| Compound | Symmetry | Case | Method | Result |
|---|---|---|---|---|
| rhombohedral La2FeTe | R-3m, rhombohedral | - | WC | DOS near EF (about ±0.2 eV) 1.498 states/eV per atom; Fermi-surface average of vF 1.912 10⁵ m/s; spin polarization near EF -50.54 %; maximum atom-resolved spin moment 2.128 Bohr magnetons |
| tetragonal dimanganese boride (Mn2B) | I4/mcm, tetragonal | uniaxial [100] strain of +1.5% | DFT-LDA | DOS near EF (about ±0.2 eV) 0.811 states/eV per atom |
| rhombohedral SnSb3 | R-3m, rhombohedral | uniaxial [11-20] strain of -1% | TASK | DOS near EF (about ±0.2 eV) 0.254 states/eV per atom |
| La4Ir3Zn | Pmm2 | - | SG4 | DOS near EF (about ±0.2 eV) 0.647 states/eV per atom |